Calculated properties

Rh, H in an interstitial position, most stable configuration on the diffusion path; r2SCAN (remark: the same calculation in PBEsol missed its lab check); one third of the trace of the isotropic elastic dipole tensor, Tr(P)/3 (positive if the defect expands the lattice) 4.3 eV
Mo, substitutional Ge; r2SCAN (remark: the same calculation in PBEsol missed its lab check); one third of the trace of the isotropic elastic dipole tensor, Tr(P)/3 (positive if the defect expands the lattice) -2.8 eV
NiSi2 (space group Fm-3m), Ni on Si's site; PBEsol (remark: not checked against measurements); one third of the trace of the isotropic elastic dipole tensor, Tr(P)/3 (positive if the defect expands the lattice) -7.5 eV
rock-salt TiN (space group Fm-3m), interstitial F, in the lowest form on its migration path; RPBE (remark: not checked against measurements); one third of the trace of the isotropic elastic dipole tensor, Tr(P)/3 (positive if the defect expands the lattice) 22.7 eV
GaP, Li in an interstitial position, most stable configuration on the diffusion path; HSE06 (remark: not checked against measurements); isotropic elastic dipole in charge state +1 with the Fermi level at the VBM (positive for lattice expansion) 4.6 eV
Ag, substitutional Ni; r2SCAN (remark: the same calculation in PBEsol missed its lab check); one third of the trace of the isotropic elastic dipole tensor, Tr(P)/3 (positive if the defect expands the lattice) -4.7 eV
Nb (space group Im-3m), Mn on Nb's site; RPBE (remark: the same calculation in PBEsol missed its lab check); one third of the trace of the isotropic elastic dipole tensor, Tr(P)/3 (positive if the defect expands the lattice) -7.8 eV
B2 RuAl (space group Pm-3m), Mg on Al's site; RPBE (remark: not checked against measurements); one third of the trace of the isotropic elastic dipole tensor, Tr(P)/3 (positive if the defect expands the lattice) 4.1 eV
AlAs, Si substituting for Al, energetically preferred configuration in each charge state; r2SCAN (remark: not checked against measurements); isotropic elastic dipole in charge state +1 with the Fermi level at the VBM (positive for lattice expansion) -1.9 eV
MgO (space group Fm-3m), Au on Mg's site, in its lowest form at each charge; r2SCAN (remark: not checked against measurements); isotropic elastic dipole in charge state -1 with the Fermi level at the VBM (positive for lattice expansion) 15.3 eV
diamond cubic Si (space group Fd-3m), interstitial Nb, in its lowest form at each charge; r2SCAN; isotropic elastic dipole in charge state +2 with the Fermi level at the VBM (positive for lattice expansion) 7.4 eV
L12 Al₃Sc, Al antisite on the Sc site; PBEsol (remark: not checked against measurements); one third of the trace of the isotropic elastic dipole tensor, Tr(P)/3 (positive if the defect expands the lattice) 0.4 eV
Ni, substitutional Be; RPBE (remark: this method missed its lab check); one third of the trace of the isotropic elastic dipole tensor, Tr(P)/3 (positive if the defect expands the lattice) -3.7 eV
InP, Si substituting for P, energetically preferred configuration in each charge state; r2SCAN; isotropic elastic dipole in charge state -1 with the Fermi level at the VBM (positive for lattice expansion) 1.9 eV
fluorite-type CoSi₂ (space group Fm-3m), In substituting for Co; PBEsol (remark: not checked against measurements); one third of the trace of the isotropic elastic dipole tensor, Tr(P)/3 (positive if the defect expands the lattice) 22.4 eV
bcc Ta, substitutional Li; PBEsol (remark: this method missed its lab check); one third of the trace of the isotropic elastic dipole tensor, Tr(P)/3 (positive if the defect expands the lattice) -3.8 eV